crystal, symmetry, case, measured, functional, remark, result
TaMoC₂(100) surface, Imm2, 7.4 Å thick film, -, vdW-DF2, doubtful: it includes the strain energy of another functional's geometry, surface energy γ 2.60 J m-2
Zr2PbSiO8, I-4m2, -, -, SevenNet-l3i5 (machine-learned potential), -, volume 12.9 Å^3/atom
Mn2STe, R3m, "(11-20) surface, 4.2 Å film", -, DFT (PBE), -, net magnetic moment μ 2.49 μB/atom
RuNi₂Si₆, Immm, -, -, DFT (PBE), -, min. optical phonon freq. at Γ (imag. as negative) 117.9 cm^-1
WMoSe4, Cc, "sheet, 1 layer", -, PBE+D3(BJ), -, cleavage energy Ecl 0.56 J m-2
GeBiSbTe₄, R3m, "two-dimensional (2D) nanosheet, 1-layer", "bulk GeBiSbTe4 (trigonal, R-3m): band gap = 0.2 eV", DFT (LDA), -, calculated direct band gap 1.002 eV
NiP2O6, P-31m, "(11-20) surface, 9.0 Å film", -, DFT (PBEsol), not the ground state, highest spin moment of any atom 1.612 μ_B
TiSnS4, C2/m, "sheet, 1 layer", -, DFT (PBE), -, mean density of states in a window of roughly ±0.2 eV centred on EF 0.133 states/eV per atom
InGa₅PAs₅, Cm, "neutral antisite P on the Ga sublattice (site 2 of 5), supercell of 36 atoms", -, hybrid DFT (HSE06), -, highest spin moment of any atom 0.000 μ_B
CoNiCu(100) surface, C2/m, 6.1 Å thick film, -, DFT (PBEsol), -, WF 5.25 eV
TiTaO4, P21/c, -, -, DFT (PBE), -, D_calc 7.056 g cm⁻³; mean NN distance 2.009 Å; length of lattice vector a 5.646 Å; cell length b 4.772 Å; cell length c 5.658 Å; β (conventional cell) 115.3 °
SiO₂ (silica), Pna2₁, "(010)-oriented surface, 7.1 Å thick film", SiO2 (phase not stated): electron affinity = 0.9 eV, DFT (r2SCAN), -, E_vac − E_CBM 3.91 eV
2H-WTe2, P63/mmc, -, "WTe2 (Pmn21): formation enthalpy = -38 kJ/mol (single crystal, 298.15 K, fluorine combustion calorimetry)", DFT (LDA), -, heat of formation -0.12 eV per atom
Ni₂Ag₃, -, "thin (100)-oriented layer, ca. 8 Å thick", -, DFT (PBE), -, net magnetic moment μ 0.06 μB/atom
Ba₂SrSn₃O₉, P4/mmm, "Fe dopant on a Sn site (site 1 of 2), 1 out of 6", -, DFT (PBEsol), -, length of lattice vector a 4.078 Å; cell length c 12.18 Å; average distance from the dopant site to its 6 nearest neighbors 1.957 Å; relative change in volume per atom -2.375 %
ordered Mg₀.₅Zn₀.₅O, R3m, "neutral interstitial Li, 28-atom supercell under +3% (0001) biaxial strain ({111} of the parent cubic lattice)", -, DFT (PBE), -, maximum host-atom displacement 0.178 Å